Calculated properties

Q: What does HSE06 ΔSCF on r²SCAN geometries give for the nearest metal to an H on metal at interstitial H (charge -1) in amorphous In-Zn oxide (In:Zn = 2:1) (remark: not checked against measurements; a learned potential made the glass; without the cell's charged background, about 0.2 eV higher per unit of positive charge; some sites may ionize in a larger cell; some sites include a lasting rearrangement of the glass; most sites probably have a lower form)?
A: The core-level Zn 2p binding-energy shift (relative to its element's mean in the defect-free film, mean over 16 sites where that is Zn) is 0.04 eV, the core-level Zn 2p binding-energy shift (relative to its element's mean in the defect-free film, lowest of 16 sites where that is Zn) is -0.46 eV, the core-level Zn 2p binding-energy shift (relative to its element's mean in the defect-free film, highest of 16 sites where that is Zn) is 0.44 eV, the core-level Zn 2p binding-energy shift (relative to its element's mean in the defect-free film, mean over the 11 sites where it's bonded to 3 O and 1 H) is 0.10 eV and the core-level Zn 2p binding-energy shift (relative to its element's mean in the defect-free film, mean over the 4 sites where it's bonded to 4 O and 1 H) is -0.04 eV.

Q: What does LAK ΔSCF on r²SCAN geometries give for a Zn atom (neighbours O at 1.95, 1.98 and 1.99 Å; H at 1.61 Å; nearest metal Zn at 2.82 Å; 1.61 Å from the defect) at interstitial H (charge -1; as H on metal; nearest metals Zn at 1.6 Å, Zn at 1.7 Å, Zn at 2.4 Å, Zn at 2.5 Å and In at 3.1 Å) in a-In-Zn-O (cation ratio In:Zn = 1:5) (remark: not checked against measurements; a learned potential made the glass; usually not the lowest form at this charge; without the cell's charged background, about 0.2 eV higher per unit of positive charge)?
A: The core-level Zn 2p binding-energy shift (relative to its element's mean in the defect-free film) is -0.11 eV.

Task: estimate the LAK ΔSCF on r²SCAN geometries result for a Zn atom (with a share of the trapped electrons; neighbours O at 1.99, 2.01 and 2.09 Å; nearest metal Ga at 2.40 Å; 1.73 Å from the defect) at an O vacancy (charge 0; the missing O was bonded to 1 Ga and 3 Zn; nearest metals Ga at 1.4 Å, Zn at 1.7 Å, Zn at 2.0 Å, Zn at 2.3 Å and Zn at 3.4 Å) in amorphous Ga-Zn oxide (Ga:Zn = 1:5) (remark: not checked against measurements; a learned potential made the glass).
Answer: core-level Zn 2p binding-energy shift (relative to its element's mean in the defect-free film) -0.01 eV

Q: What does LAK ΔSCF on r²SCAN geometries give for the nearest metal to an H on metal at interstitial H (charge -1) in amorphous mixed oxide of indium, gallium and zinc in the atomic proportions 5:1:3 (remark: not checked against measurements; a learned potential made the glass; without the cell's charged background, about 0.2 eV higher per unit of positive charge; some sites include a lasting rearrangement of the glass; most sites probably have a lower form)?
A: The core-level Zn 2p binding-energy shift (relative to its element's mean in the defect-free film, lowest of 11 sites where that is Zn) is -0.33 eV, the core-level Zn 2p binding-energy shift (relative to its element's mean in the defect-free film, highest of 11 sites where that is Zn) is 0.16 eV, the core-level Zn 2p binding-energy shift (relative to its element's mean in the defect-free film, mean over the 4 sites where it's bonded to 3 O and 1 H) is -0.06 eV and the core-level Zn 2p binding-energy shift (relative to its element's mean in the defect-free film, mean over the 7 sites where it's bonded to 4 O and 1 H) is -0.07 eV.

Task: estimate the r²SCAN ΔSCF result for Cl on Se's site next to interstitial H in zinc-blende ZnSe (F-43m) (charge 0, atom: Zn with 1 H at 1.69 Å, 3 Se at 2.44 to 2.63 Å and 1 Cl at 2.94 Å, 1.7 Å from the defect) (remark: such values missed their lab check, which had only other elements).
Answer: core-level Zn 2p binding-energy shift (relative to the perfect crystal) -0.07 eV, initial-state part of the Zn 2p shift (relative to the perfect crystal) -0.12 eV and final-state (screening) part of the Zn 2p shift (relative to the perfect crystal) 0.05 eV

Task: estimate the LAK ΔSCF on r²SCAN geometries result for a Zn atom (neighbours O at 1.86, 1.95, 1.96 and 2.25 Å; nearest metal Ga at 2.75 Å) in amorphous mixed oxide of indium, gallium and zinc in the atomic proportions 1:3:6 (quenched structure 8, no defects) (remark: not checked against measurements; a learned potential made the glass).
Answer: core-level Zn 2p binding-energy shift (relative to its element's mean in the defect-free film) -0.22 eV

Q: What does HSE06 ΔSCF on r²SCAN geometries give for a Zn atom (neighbours O at 1.92, 1.99 and 2.00 Å; H at 1.78 Å; nearest metal In at 2.90 Å; 1.78 Å from the defect) at interstitial H (charge -1; as H on metal; nearest metals Zn at 1.8 Å, In at 1.9 Å, Ga at 2.9 Å, Zn at 2.9 Å and In at 3.1 Å) in amorphous mixed oxide of indium, gallium and zinc in the atomic proportions 1:4:1 (remark: not checked against measurements; a learned potential made the glass; usually not the lowest form at this charge; without the cell's charged background, about 0.2 eV higher per unit of positive charge)?
A: The core-level Zn 2p binding-energy shift (relative to its element's mean in the defect-free film) is 0.01 eV.

Task: estimate the r²SCAN ΔSCF on HSE06 geometries result for a Zn atom (bonded to 3 O at 1.98 to 2.23 Å and 1 Ga at 2.56 Å; 1.5 Å from the defect's centre; 6.5 Å into the amorphous InGa3Zn2O8 from the interface) at an O vacancy (charge 0; 6.5 Å into the amorphous InGa3Zn2O8 from the interface) in a stack of non-crystalline Al2O3 layer over a non-crystalline InGa3Zn2O8 underlayer (remark: atoms' shifts narrowly missed their lab check; one small model of the interface).
Answer: core-level Zn 2p binding-energy shift (relative to the mean line inside the amorphous InGa3Zn2O8 without the defect) 0.10 eV

Q: What does r²SCAN ΔSCF give for a Zn atom (neighbours O at 1.90, 1.95, 2.00 and 2.03 Å; nearest metal Zn at 2.88 Å; 3.94 Å from the defect) at interstitial H (charge +1; as a hydroxyl; nearest metals Zn at 2.3 Å, Ga at 2.3 Å, Zn at 2.8 Å, Ga at 2.9 Å and Ga at 3.0 Å) in amorphous mixed oxide of indium, gallium and zinc in the atomic proportions 1:3:2 (remark: not checked against measurements; a learned potential made the glass; includes a lasting rearrangement of the glass; without the cell's charged background, about 0.2 eV higher per unit of positive charge)?
A: The core-level Zn 2p binding-energy shift (relative to its element's mean in the defect-free film) is 0.31 eV.

Q: What does HSE06 ΔSCF on r²SCAN geometries give for a Zn atom (neighbours O at 1.93, 1.93, 1.97 and 1.99 Å; nearest metal Ga at 3.15 Å) in amorphous In-Ga-Zn oxide (In:Ga:Zn = 4:1:1) (defect-free, quenched sample 7) (remark: not checked against measurements; a learned potential made the glass)?
A: The core-level Zn 2p binding-energy shift (relative to its element's mean in the defect-free film) is -0.32 eV.

Task: estimate the HSE06 ΔSCF on r²SCAN geometries result for a Zn atom (neighbours O at 1.97, 2.03, 2.04, 2.12 and 2.48 Å; nearest metal Ga at 2.87 Å) in a-Ga-Zn-O (cation ratio Ga:Zn = 1:1) (quenched structure 7, no defects) (remark: not checked against measurements; a learned potential made the glass).
Answer: core-level Zn 2p binding-energy shift (relative to its element's mean in the defect-free film) 0.27 eV

Task: estimate the PBEsol ΔSCF on r²SCAN geometries result for a pair made of a tin substitutional on indium and a zinc substitutional on gallium in CuAu-type In0.5Ga0.5As (In and Ga in alternate (001) planes (the real alloy is mostly random), charge 0, atom: Zn with 4 As at 2.46 to 2.51 Å, part of the defect) (remark: such values missed their lab check, which had only other elements; one k-point can split like atoms by about 0.3 eV).
Answer: core-level Zn 2p binding-energy shift (relative to Zn on Ga's site at charge -1) 0.24 eV